Calculations on solid Co(C13H24N2)(CH2SiMe3)2 (C13H24N2 has SMILES Cc1c(C)[n+](C(C)(C)C)[c-]n1C(C)(C)C, CH2SiMe3 has SMILES C[Si](C)(C)[CH2-]) (molecular crystal, space group P21/c, 4 formula units per primitive cell) with rev-vdW-DF2 yield a mean Co-C bond length of 2.008 Å, a shortest intermolecular H-H contact of 2.07 Å, a shortest intermolecular C-H contact of 2.78 Å, a shortest intermolecular C-C contact of 3.65 Å and a shortest intermolecular Co-C contact of 4.37 Å.